Simulation summary

At the r2SCAN meta-GGA level, LaRu2Zn3 in P6/mmm, No. 191 shows an average net Bader charge per La atom of 1.38 e, an average net Bader charge per Ru atom of -0.66 e and an average net Bader charge per Zn atom of -0.02 e.